Within LC-ωPBE-D3(BJ)/SMD//B3LYP-D4, the aqueous cleavage of the Ge-H bond of GeH(GeH3)2-H (a cluster model of germanium) by two HF (3 further explicit waters, etchant at 1 mol/L, its parts already together, direct path with no adduct) (remark: this method missed its lab check; ωB97M-V's barriers for Ge and SiGe are far above those from measured etch rates) is found to have a Gibbs energy barrier at 25 °C (largest rise from the reactants or any minimum reached first) of 143.2 kJ/mol and a log10 of the Eyring rate per bond in s⁻¹ (25 °C, 1 mol/L of preassociated etchant) of -12.3.
SiHI2* → SiHI* + I* on Co/Si-terminated CoSi(100) was studied in optB88-vdW//rev-vdW-DF2 (remark: not checked against measurements; a bond is so stretched that an adsorbate may be little more than its pieces), where its reaction energy (each species adsorbed separately) equals -0.03 eV.
Within scalar-relativistic ωB97M-V, a pair of neutral Ti and Ta atoms in vacuum (lowest electronic state found, classical scattering by the repulsive part of the potential, by centre-of-mass energy) (remark: not checked against measurements) is found to have a momentum-transfer cross section (at 100 eV) of 3.98 Å², a momentum-transfer cross section (at 300 eV) of 2.58 Å², a momentum-transfer cross section (at 1000 eV) of 1.47 Å² and a momentum-transfer cross section (at 3000 eV) of 0.786 Å².
An N atom (bonded to 3 Ga at 1.86 to 1.88 Å; 4.0 Å from the defect's centre; 0.8 Å into the Al0.25Ga0.75N from the interface at the N face (000-1) of Al0.25Ga0.75N) at a Si dangling bond (backed by three N) (charge -1; 1.0 Å into the amorphous Si3N4 from the interface at the N face (000-1) of Al0.25Ga0.75N) in a stack of Si3N4/Al0.25Ga0.75N stack with interfaces on the polar Al0.25Ga0.75N faces was studied in HSE06 ΔSCF (remark: atoms' shifts narrowly missed their lab check; one small model of the interface), where its core-level N 1s binding-energy shift (relative to the same atom without the defect) equals -0.39 eV.
substitutional Cl at the O site in a-InGaZnO with In:Ga:Zn = 10:1:1 (at an O site originally bonded to In at 2.01 Å, In at 2.12 Å, In at 2.14 Å, Fermi level at the conduction band minimum, against ½Cl2 and ½O2) was studied in DFT-HSE06 (remark: a learned potential made the glass; not checked against measurements; one site in one model), where its formation energy (charge +1) equals 1.19 eV and its formation energy (charge -1) equals 2.81 eV.
c-C(CH2CH2)CHCHCHCH/Ru(10-11) was studied in rev-vdW-DF2, where its net Bader charge on the adsorbate equals -0.75 e, its work function change on adsorption (one adsorbate per 0.93 nm²) equals -1.04 eV and its highest harmonic wavenumber of the adsorbate equals 3088 cm-1.
Within B2GP-PLYP-D3(BJ)//ωB97X-D3(BJ), dissociative electron attachment to gas-phase MoF2Cl4 yielding MoF2Cl3⁻ + Cl (remark: not checked against measurements) is found to have a thermochemical threshold energy at 0 K of -2.12 eV.
Within ωB97X-D3(BJ), gaseous SnClI⁺ (doublet, cation of: chloroiodotin) is found to have a Sn-Cl distance of 2.365 Å, a Sn-I distance of 2.792 Å and a Cl-Sn-I angle of 70 degrees.
Within rev-vdW-DF2//r2SCAN+rVV10, the etch step (*N)2SiF2 + HF(g) + NH3(g) → (*N)SiF3 + *NH + NH3(g) (HF breaking the Si-N back bond, with NH3 as the proton's relay; once the site has reacted with 1 HF) on amorphous Si3N4 with surface concentrations [F] = 4.3 nm⁻² and [NH] = 4.3 nm⁻² (at the Si that starts bonded to F at 1.58, F at 1.58, N at 1.72 and N at 1.74 Å, whose 1.72 Å bond breaks, 1.16 nm² cell) (remark: not checked against measurements; its edge-sharing tetrahedra may be unusually reactive; one patch of a glass that a learned potential made; one site of one small amorphous model; the surface is metastable, as it has a lower form) is found to have a reaction energy (from the separated reactants to the separated products) of -0.90 eV and a reaction energy (from the separated reactants to the adsorbed products, before desorption) of -1.32 eV.
Within HSE06 on r2SCAN geometries, Fe on Ga's site at the threading edge (a-type) dislocation in GaN (P63mc) (Burgers vector 1/3⟨11-20⟩, line along [0001], glide plane (1-100), core structure: 5/7 ring, one defect per 10.4 Å of line) (remark: the same calculation in r2SCAN missed its lab check in Si) is found to have a binding energy to the dislocation (positive if they attract, Fermi level 1.6 eV above the valence band) of 1.09 eV and a binding energy to the dislocation (positive if they attract, Fermi level 2.8 eV above the valence band) of 0.92 eV.
Si on Hf's site next to a vacancy of O in monoclinic HfO2 (P21/c) (in its lowest form at each charge) was studied in DFT-HSE06 (remark: its two charges lie on unlike sites or axes; not checked against measurements), where its transition level above the valence band top at a hydrostatic volume change of -1.5% (+2/0) equals 4.058 eV, its transition level above the valence band top at a hydrostatic volume change of +1.5% (+2/0) equals 3.991 eV, its transition level above the valence band top at -2% biaxial strain in the (001) plane (+2/0) equals 4.212 eV, its transition level above the valence band top at +2% biaxial strain in the (001) plane (+2/0) equals 3.906 eV, its transition level above the valence band top at -1% strain under uniaxial stress along [100] (+2/0) equals 4.047 eV and its transition level above the valence band top at +1% strain under uniaxial stress along [100] (+2/0) equals 3.989 eV.
Within r2SCAN+rVV10, the etch step (*O)3HfF + HF(g) + H2O(g) → (*O)2HfF2···*OH + H2O(g) (HF adding across the Hf-O back bond, with H2O as the proton's relay; Hf in place of the reacting Si atom) on low-cristobalite SiO2(101) carrying 4.9 single silanol (≡Si–OH) sites per nm² (1.63 nm² cell) is found to have a length of the new Hf-F bond in the product of 1.95 Å and a length of the new O-H bond in the product of 0.97 Å.
Within r2SCAN+rVV10, wurtzite AlN with Mg on 8.33% of the cation sites and Zr on 8.33% of the cation sites ((0001) film at -2% biaxial strain, one quasi-random Al40Mg4Zr4N48 cell) is found to have a mean Born effective charge of Al (perpendicular to c) of 2.56 e, a mean Born effective charge of Al (along c) of 2.70 e, a mean Born effective charge of Mg (perpendicular to c) of 1.84 e, a mean Born effective charge of Mg (along c) of 2.05 e, a mean Born effective charge of Zr (perpendicular to c) of 3.86 e and a mean Born effective charge of Zr (along c) of 4.14 e.
Within scalar-relativistic r2SCAN, a pair of neutral Cu and Hf atoms in vacuum (lowest electronic state found, spin-unrestricted) is found to have an expectation value of S² (0.8 Å apart) of 3.76, an expectation value of S² (0.9 Å apart) of 3.77, an expectation value of S² (1 Å apart) of 3.77, an expectation value of S² (1.1 Å apart) of 3.77, an expectation value of S² (1.2 Å apart) of 3.78 and an expectation value of S² (1.3 Å apart) of 3.79.
the binding equilibrium C6H5O7³⁻ + [Ba(H2O)9]²⁺ ⇄ [Ba(C6H5O7)(H2O)5]⁻ + 4 H2O (aqueous) (ligand, in any protonation state: citrate) was studied in r2SCAN-D4/SMD//B3LYP-D4 with no outer waters (remark: the same calculation in ωB97M-V/SMD missed its lab check; the method's mean absolute error on like measurements is 8.8 log units), where its log10 of the binding constant at 25 °C equals 11.2.
a substrate-free ultrathin film of anatase-type TiO2 (parent space group I41/amd, (100) orientation, 8 cation layers) (2×1 cell, with 4 HF taken up on each face per 72 Å² cell) was studied in one-shot HSE06 on r2SCAN+rVV10 orbitals and geometries (remark: this method missed its lab check; sensitive to the arrangement of H; the k-mesh can miss a band edge), where its ionisation energy (from the bulk band edge, mean of both faces) equals 8.73 eV.